DFT results

CuAgCa2P2 (P-6m2, #187) by vdW-DF2 (remark: doubtful: the gap is so narrow that the bands may be crossed or inverted) -> calculated band gap 0.1 eV